At the hybrid DFT (HSE06) level, Nd4Cu(TeO3)5Cl3 (C2) (remark: 4f levels left out) shows a theoretical VBM–CBM gap of 2.98 eV.
According to hybrid DFT (HSE06), PuAc<sub>6</sub>O<sub>12</sub> (#148) has a theoretical VBM–CBM gap of 2.68 eV.